At the transition-state theory on r2SCAN+rVV10 level, the reaction OH* + PhCOOH → C7H5O2* + H2O (PhCOOH = benzoic acid) on a-HfO2 with an OH site density of 6.7 sites/nm² (1.19 nm² cell, gas at 10 Pa) (remark: this method missed its lab check on sticking probabilities; no saddle was found; one patch of a glass that a learned potential made; other bonds change too; the product can fall back, so it assumes a further step that takes 1 s; with estimated vibrations) shows a log10 of net reaction events per site per second at 150 °C, disregarding competing reactions of -0.6, a log10 of net reaction events per site per second at 250 °C, disregarding competing reactions of -0.4, a log10 of net reaction events per site per second at 350 °C, disregarding competing reactions of 0.8 and a log10 of net reaction events per site per second at 450 °C, disregarding competing reactions of 1.0.
According to transition-state theory on HSE06-D3(BJ)//r2SCAN+rVV10, the reaction Ru(CO)3(dmbd·H)* + H2 → RuH(CO)3* + dmbd·H2 on methylated amorphous SiO2 (a model of SiOCH), with 2.8 Si-CH3 and 1.4 OH per nm², carrying the product of O-H* + Ru(dmbd)(CO)3 → O-Ru(CO)3(dmbd·H)* (1.45 nm² cell, gas at 10 Pa) (remark: not checked against measurements; a higher saddle may lie on the way; one patch of a glass that a learned potential made; the slab may have a lower form) has a log10 of net reaction events per site per second at 150 °C, disregarding competing reactions of -6.4, a log10 of net reaction events per site per second at 250 °C, disregarding competing reactions of -4.5, a log10 of net reaction events per site per second at 350 °C, disregarding competing reactions of -3.1 and a log10 of net reaction events per site per second at 450 °C, disregarding competing reactions of -2.1.
At the transition-state theory on rev-vdW-DF2//r2SCAN+rVV10 level, the reaction HfCpCl3 → Hf(C5H5)Cl2* + Cl* (with one of the surface's OH pulled off it and onto the Hf in the product's settled form; HfCpCl3 = trichloro(cyclopentadienyl)hafnium) on a-Al2O3 with an OH site density of 7.2 sites/nm² (1.11 nm² cell, gas at 10 Pa) (remark: this method missed its lab check on sticking probabilities; includes a surface proton's move; one patch of a glass that a learned potential made; other bonds change too; the product can fall back, so it assumes a further step that takes 1 s; the saddle may be that of another motion; the slab has a lower form) shows a log10 of net reaction events per site per second at 150 °C, disregarding competing reactions of -4.5, a log10 of net reaction events per site per second at 250 °C, disregarding competing reactions of -4.8, a log10 of net reaction events per site per second at 350 °C, disregarding competing reactions of -6.4 and a log10 of net reaction events per site per second at 450 °C, disregarding competing reactions of -7.6.
At the transition-state theory on ωB97M-V//r2SCAN+rVV10 level, the reaction O-H* + Ru(PhEt)(Et-chd) → O-Ru(PhEt)(Et-chd·H)* (Ru(PhEt)(Et-chd) = (1-ethyl-1,4-cyclohexadiene)(ethylbenzene)ruthenium) on β-Si3N4(0001) with 6.0 OH and 6.0 NH per nm² (1.50 nm² cell, gas at 10 Pa) (remark: r2SCAN+rVV10 missed its lab check on sticking probabilities; a lower path may exist; the product can fall back, so it assumes a further step that takes 1 s; the slab has a lower form) shows a log10 of net reaction events per site per second at 150 °C, disregarding competing reactions of -12.2, a log10 of net reaction events per site per second at 250 °C, disregarding competing reactions of -13.0, a log10 of net reaction events per site per second at 350 °C, disregarding competing reactions of -13.5 and a log10 of net reaction events per site per second at 450 °C, disregarding competing reactions of -13.9.
According to transition-state theory on r2SCAN+rVV10, the reaction Ru(PhEt)(Et-chd) → C16H21Ru* + H* (by C-H scission; Ru(PhEt)(Et-chd) = (1-ethyl-1,4-cyclohexadiene)(ethylbenzene)ruthenium) on Cu2O(100) with a bridging OH density of 5.6 nm⁻², as a model of the native oxide on Cu (1.43 nm² cell, gas at 10 Pa) (remark: this method missed its lab check on sticking probabilities; a by-product's leaving isn't counted; a lower path may exist; crowded by its periodic images; the product can fall back, so it assumes a further step that takes 1 s; with estimated vibrations) has a log10 of net reaction events per site per second at 150 °C, disregarding competing reactions of -16.9, a log10 of net reaction events per site per second at 250 °C, disregarding competing reactions of -16.7, a log10 of net reaction events per site per second at 350 °C, disregarding competing reactions of -16.6 and a log10 of net reaction events per site per second at 450 °C, disregarding competing reactions of -16.5.
According to transition-state theory on rev-vdW-DF2//r2SCAN+rVV10, the reaction Hf(NMe2)4 → Hf(NMe2)3* + NMe2* (Hf(NMe2)4 = tetrakis(dimethylamido)hafnium) at a full inhibitor layer of N,N-dimethylaniline (bound by PhNMe2 → C8H10N* + ½ H2; 1.9 per nm²) on bare Ru(0001) surface (1.57 nm² cell, gas at 10 Pa) (remark: not checked against measurements; from a constrained structure, not a true saddle; the inhibitors move aside, over an unknown barrier; the product can fall back, so it assumes a further step that takes 1 s; with estimated vibrations) has a log10 of net reaction events per site per second at 150 °C, disregarding competing reactions of -24.3, a log10 of net reaction events per site per second at 250 °C, disregarding competing reactions of -23.2 and a log10 of net reaction events per site per second at 350 °C, disregarding competing reactions of -22.7.
At the transition-state theory on rev-vdW-DF2//r2SCAN+rVV10 level, the reaction Et2S → C2H5S* + C2H5* (Et2S = diethyl sulfide) on bare W(110) surface (1.13 nm² cell, gas at 10 Pa) (remark: this method missed its lab check on sticking probabilities; with estimated vibrations) shows a log10 of net reaction events per site per second at 150 °C, disregarding competing reactions of 3.9, a log10 of net reaction events per site per second at 250 °C, disregarding competing reactions of 4.4, a log10 of net reaction events per site per second at 350 °C, disregarding competing reactions of 4.3 and a log10 of net reaction events per site per second at 450 °C, disregarding competing reactions of 4.3.
According to transition-state theory on r2SCAN+rVV10, the reaction MoCp2H2 → MoH2(C5H5)* + C5H5* (MoCp2H2 = bis(cyclopentadienyl)dihydridomolybdenum) at a full inhibitor layer of bis(dimethylamino)dimethylsilane (bound by SiMe2(NMe2)2 → SiC4H12N* + C2H6N*; 1.1 per nm²) on clean TiN(100) (1.78 nm² cell, gas at 10 Pa) (remark: not checked against measurements; its electronic state is in doubt; with estimated vibrations) has a log10 of net reaction events per site per second at 150 °C, disregarding competing reactions of -17.1, a log10 of net reaction events per site per second at 250 °C, disregarding competing reactions of -14.0 and a log10 of net reaction events per site per second at 350 °C, disregarding competing reactions of -11.9.
According to transition-state theory on r2SCAN+rVV10, the reaction C4H11OSi* + H2 → SiMe3(OMe) + H* at a full inhibitor layer of methoxytrimethylsilane (bound by SiMe3(OMe) → SiC4H11O* + ½ H2; 2.6 per nm²) on bare Mo(110) (1.54 nm² cell, gas at 10 Pa) (remark: this method missed its lab check on layers' densities and losses; a barrierless path may exist; a higher saddle may lie on the way; a lower path may exist; the adsorbed molecule has a nearly broken bond; the saddle covers only part of the step) has a log10 of net reaction events per site per second at 150 °C, disregarding competing reactions of -7.5, a log10 of net reaction events per site per second at 250 °C, disregarding competing reactions of -3.4, a log10 of net reaction events per site per second at 350 °C, disregarding competing reactions of -0.7 and a log10 of net reaction events per site per second at 450 °C, disregarding competing reactions of 1.2.
At the transition-state theory on optB88-vdW//r2SCAN+rVV10 level, the reaction Ru(tmm)(CO)3 → Ru(tmm)(CO)2* + CO (Ru(tmm)(CO)3 = tricarbonyl(trimethylenemethane)ruthenium) at a full inhibitor layer of ethanol (bound by EtOH + OH* → C2H5O* + H2O; 4.7 per nm²) on amorphous Ta2O5 with 4.7 OH per nm² (1.27 nm² cell, gas at 10 Pa) (remark: not checked against measurements; a surface atom is drawn up, over an unknown barrier; from a constrained structure, not a true saddle; one patch of a glass that a learned potential made; the final products' energy is unknown; the slab has a lower form; with estimated vibrations) shows a log10 of net reaction events per site per second at 150 °C, disregarding competing reactions of -35.5, a log10 of net reaction events per site per second at 250 °C, disregarding competing reactions of -28.9 and a log10 of net reaction events per site per second at 350 °C, disregarding competing reactions of -24.4.